AgInTeS4 in Imma, #74 / r2SCAN (remark: has imaginary modes) / electronic permittivity: 9.97 / refractive index: 3.16 / birefringence: 0.464 / reflectance below the gap: 0.269 / electronic polarisability: 29.7 Å³ per formula unit / highest polar longitudinal frequency: 320 cm-1